When an ordered monolayer of the carboxylic acid C13H10O2 (R-COOH → RCOO* + H*, R = biphenyl-4-yl, H* on a surface anion) on adsorbate-free α-Al₂O₃(0001) (molecular coverage 5.11 nm⁻², 2 per periodic cell) is calculated with rev-vdW-DF2 (remark: not checked against measurements), the reaction energy per molecule (from the uncoated surface and the gas, negative if favourable) is -2.81 eV and the reaction energy per area (from the uncoated surface and the gas, negative if favourable) is -14.4 eV/nm².
When an ordered monolayer of the thiol C11H24OS (R-SH → RS* + H*, R = 11-hydroxyundecyl, H* on a surface anion) on bare monoclinic HfO2(001) (3.79 molecules per nm², 1 per cell) is calculated with optB88-vdW on rev-vdW-DF2 geometries (remark: not checked against measurements), the reaction energy per molecule (from the uncoated surface and the gas, negative if favourable) is -2.88 eV.
When an ordered monolayer of the thiol C12H10S (R-SH → RS* + ½ H2, R = biphenyl-4-yl) on bare (110)-oriented tungsten surface (molecular coverage 4.72 nm⁻², 2 per periodic cell) is calculated with r2SCAN+rVV10 on rev-vdW-DF2 geometries (remark: not checked against measurements), the reaction energy per molecule (from the uncoated surface and the gas, negative if favourable) is -3.32 eV and the work function of the uncoated surface is 5.01 eV.
We ran r2SCAN+rVV10 on rev-vdW-DF2 geometries on an ordered monolayer of the thiol C2H6S (R-SH → RS* + H*, R = ethyl, H* on a surface anion) on (001) face of bare monoclinic WO₃ (molecular coverage 3.69 nm⁻², 2 per periodic cell) (remark: not checked against measurements; protons moved, so the layer isn't quite the equation's product) and found that its reaction energy per molecule (from the uncoated surface and the gas, negative if favourable) is -1.19 eV.